{"compound": "H-passivated Si(110) (one H per top-layer Si) after substitution of F for H at 4.8 nm⁻²", "system": "recoil ejection of SiF from the surface, 1.25 nm² cell, 0 K, initial velocity along the outward normal given to the whole SiF unit, which is anchored by 3 Si-Si bonds and whose Si sits 1.29 Å below the top atom", "method": "r²SCAN", "remark": "Bader's method divides the host's own bonds unreliably", "Bader charge on the kicked Si atom before the kick [e]": 0.88, "average net atomic charge (Bader) per Si atom bonded to it before the recoil is applied [e]": 0.37}